Calculated properties

DD-PBE0 on HSE06 geometries gives W on the Hf site ($\mathrm{W_{Hf}}$) in ordered Hf$_{0.5}$Zr$_{0.5}$O$_2$ [Pc, no. 7] (polar orthorhombic phase, Hf and Zr in alternate (001) planes, charge -2, spin 1, about C1 symmetry, nucleus: Zr with 7 O at 2.06 to 2.33 Å and 1 W at 2.87 Å, 2.87 Å from the atom with the most spin) (remark: hardly checked against measurements for such a metal; this charge is never the stable one; the isotropic part is numerically unsure by about 3 MHz; the isotropic part lacks core polarization) a ⁹¹Zr isotropic hyperfine coupling constant of 0.07 MHz.
PBEsol on HSE06 geometries predicts that Se on the O site ($\mathrm{Se_{O}}$) in baddeleyite (zirconium(IV) oxide) (charge -1, spin 1/2, on the O site with 3 Zr at a mean 2.09 Å, about C1 symmetry, nucleus: Zr with 7 O at 2.06 to 2.31 Å, 5.59 Å from the atom with the most spin) (remark: hardly checked against measurements for such a metal; much of the isotropic part may be the PAW potential's error; the isotropic part is numerically unsure by about 3 MHz; the orbital term is left out, and may be large; the isotropic part lacks core polarization) has a ⁹¹Zr isotropic hyperfine coupling constant of -5.89 MHz.